First-principles data

| crystal | space group | functional | result |
|---|---|---|---|
| Fe₄WSc | F-43m, No. 216 | r2SCAN meta-GGA | site moments (Sc) -0.34 μB; site moments (W) -0.73 μB; site moments (Fe) 2.44 μB |
| Ag2GeSeS2 | Cmc21 | r2SCAN meta-GGA | elastic constant (C44) 12.5 GPa; elastic constant (C55) 13.2 GPa; elastic constant (C66) 13.0 GPa |
| C₁₆H₁₈N₂O₉ | P1, No. 1 | r2SCAN+rVV10 | electron mass (at 2° from a) 2.6 m_e; electron mass (at 4° from the normal to the ac plane) 10 m_e |
| Au₂FeCuO₆ | C2/c, No. 15 | r2SCAN+U | elastic constant (C44) 71.9 GPa; elastic constant (C55) 90.9 GPa; elastic constant (C66) 82.0 GPa; elastic constant (C15) 5.4 GPa; elastic constant (C25) 8.6 GPa; elastic constant (C35) 7.1 GPa |